When tetragonal Ca2Ni2O5 (calcium nickel oxide) (space group P4/mmm) (+1.2% (110) biaxial strain) is calculated with HSEsol (remark: doubtful), the calculated band-gap energy is 0.84 eV.
We ran r²SCAN on PbSiGe2 (space group Amm2) (-1.6% uniaxial strain along [100]) and found that its calculated band-gap energy is 0.00 eV.
When tetragonal AlAuCuInTe4 (space group I-4) is calculated with HISS, the calculated band-gap energy is 1.18 eV.
Experiment gives unstrained HfSe3 (ZrSe3 type, P21/m) an optical gap of 1.02 eV (diffuse reflectance spectroscopy). We ran TASK on monoclinic HfSe3 (hafnium triselenide) (space group P21/m) (-3% (001) biaxial strain) and found that its calculated band-gap energy is 0.21 eV.
When monoclinic BIn5P4Sb2 (space group Cm) is calculated with r²SCAN, the calculated band-gap energy is 0.00 eV.
When TiRuSi (space group Pnma) (-1.5% biaxial strain in the (001) plane) is calculated with r²SCAN, the calculated band-gap energy is 0.00 eV.
When rhombohedral Na2FeRuO6 (sodium iron ruthenium oxide) (space group R-3) is calculated with HSE06 (remark: doubtful), the calculated band-gap energy is 0.00 eV.
When monoclinic K2PdHg2Cl8 (potassium palladium mercury chloride) (space group C2/m) is calculated with LDA (remark: doubtful: it relaxed to a cell whose proportions differ from the given one's by over 8%), the calculated band-gap energy is 1.35 eV.
When trigonal ErAlSi2 (erbium aluminum silicide) (space group P-3m1) is calculated with HISS, the calculated band-gap energy is 0.00 eV.
We ran r²SCAN on monoclinic LuV2O6 (lutetium vanadium oxide) (space group C2/m) and found that its calculated band-gap energy is 0.00 eV.
When Tl2Li2SeTe (space group P4mm) (on the lattice of K2Li2SeTe) is calculated with MN12-SX, the calculated band-gap energy is 1.39 eV.
We ran HSE06+D3(BJ) on monoclinic C2H3AuClN (space group P21/m) (pressure: 0.5 GPa) and found that its calculated band-gap energy is 4.42 eV.
We ran optB86b-vdW on rhombohedral Ta-Cr compound Ta5Cr2 (space group R-3m) (+0.75% (0001) biaxial strain) and found that its calculated band-gap energy is 0.00 eV.
When orthorhombic Ca-Pt-Li compound Ca2Pt2Li (space group Immm) is calculated with HISS+SOC, the calculated band-gap energy is 0.00 eV.
When tetragonal Hf-Pd-Cu compound HfPdCu (space group I4mm) (-1.5% (110) biaxial strain) is calculated with HSE06, the calculated band-gap energy is 0.00 eV.
Measurements on unstrained SnO2 (P42/mnm) find a band gap of 3.47 eV (298 K). We ran GGA-PBEsol on cassiterite (tin dioxide) (+3% biaxial (100) strain at constant perpendicular cell length) and found that its calculated band-gap energy is 0.27 eV.
When trigonal BiBrHI (space group P3m1) is calculated with HSE06+D3(BJ), the calculated band-gap energy is 1.27 eV.
We ran HSE06 on rhombohedral As6Ga6InSb (space group R3m) (pressure: 6 GPa) and found that its calculated band-gap energy is 0.79 eV.
We ran PBEsol+D3 on monoclinic Hg4Se2Te3Zn (space group C2/m) and found that its calculated band-gap energy is 0.00 eV.
Experiment gives unstrained Y2C3 (Pu2C3 type, I-43d) a band gap of 0 eV (a metal, no gap). We ran GGA-PBEsol on Pu2C3-type yttrium sesquicarbide (+0.8% [001] uniaxial strain) and found that its calculated band-gap energy is 0.00 eV.
When C2H5O3Re (space group P21/c) (at 6 GPa) is calculated with optB88-vdW, the calculated band-gap energy is 3.36 eV.
In the lab, InBO3 (R-3c) shows a band gap of 5.3 eV (calcite type, powder). We ran GW (G₀W₀@PBE) on calcite-type InBO3 (space group R-3c) and found that its calculated band-gap energy is 4.86 eV.
We ran r²SCAN on Mg2Ru2Ga3 (space group C2/m) and found that its calculated band-gap energy is 0.00 eV.
Experiment gives ZnSe (P63mc) a band gap of 2.8 eV (wurtzite, 300 K, direct). We ran TASK on 2H-zinc selenide (initial structure: wurtzite) and found that its calculated band-gap energy is 2.95 eV.